Calculated properties

| crystal | symmetry | method | result |
|---|---|---|---|
| K₂MnBr₄Cl₂ | I4/mmm | r²SCAN+U+rVV10 shifted to the HSE06 gap | refractive index at 589 nm (E ⊥ c) 3.26; RI at 589 nm (along c) 2.71 |
| Li₂NiMnTi₂O₈ | C2/m | r²SCAN+U shifted to the HSE06 gap | RI at 589 nm (close to the ab-plane normal) 2.17; refractive index nb at 589 nm 2.30; 589 nm refractive index along an indicatrix axis inclined at 6° to a 2.33 |
| RbMnGaF₆ | P312 | r²SCAN+U shifted to the HSE06 gap | refractive index at 589 nm (E ⊥ c) 1.41; RI at 589 nm (along c) 1.40 |
| Na3Ho2ScTe6 | C2/m | r²SCAN+rVV10 shifted to the HSE06 gap | n(589 nm, E ⊥ ab) 2.77; refractive index nb at 589 nm 3.18; index of refraction for a-polarized light (589 nm) 3.18 |
| YAg₃Cl₆ | R3̄ | r²SCAN+rVV10 shifted to the HSE06 gap | refractive index at 589 nm (E ⊥ c) 1.94; RI at 589 nm (along c) 1.93 |
| K₃Mg₂SbO₆ | C2/m | r²SCAN shifted to the HSE06 gap | n(589 nm, E ⊥ ab) 1.75; index of refraction for a-polarized light (589 nm) 1.77; refractive index nb at 589 nm 1.78 |
| Pu(BF₄)₃ | P6₃/m | r²SCAN shifted to the HSE06 gap | refractive index at 589 nm (E ⊥ c) 1.39; RI at 589 nm (along c) 1.40 |
| LiScSe₂ | R3̄m | r²SCAN shifted to the HSE06 gap | refractive index at 589 nm (E ⊥ c) 2.90; RI at 589 nm (along c) 2.63 |
| Cs₃KW₂S₈ | P3̄m1 | r²SCAN+rVV10 shifted to the HSE06 gap | refractive index at 589 nm (E ⊥ c) 2.27; RI at 589 nm (along c) 2.32 |
| CaS₂O₆ | R3 | r²SCAN+rVV10 shifted to the HSE06 gap | refractive index at 589 nm (E ⊥ c) 1.59; RI at 589 nm (along c) 1.57 |
| LaGdO2Cl2 | P4mm | r²SCAN shifted to the HSE06 gap | refractive index at 589 nm (E ⊥ c) 2.01; RI at 589 nm (along c) 1.98 |
| LiCuGa₂Te₄ | I4̄ | r²SCAN+rVV10 shifted to the HSE06 gap | refractive index at 589 nm (E ⊥ c) 3.50; RI at 589 nm (along c) 3.45 |
| HoMoB₄ | Pbam | r²SCAN shifted to the HSE06 gap | index of refraction for a-polarized light (589 nm) 3.71; refractive index nb at 589 nm 4.00; RI at 589 nm (along c) 3.83 |
| Cs₂LiCuCl₄ | Fddd | r²SCAN+rVV10 shifted to the HSE06 gap | index of refraction for a-polarized light (589 nm) 1.70; refractive index nb at 589 nm 1.69; RI at 589 nm (along c) 1.68 |
| NH₄VO₂(HPO₄) | Pca2₁ | r²SCAN+rVV10 shifted to the HSE06 gap | index of refraction for a-polarized light (589 nm) 1.96; refractive index nb at 589 nm 1.76; RI at 589 nm (along c) 1.84 |
| TcAlSi | P4/nmm | r²SCAN shifted to the HSE06 gap | refractive index at 589 nm (E ⊥ c) 4.44; RI at 589 nm (along c) 4.79 |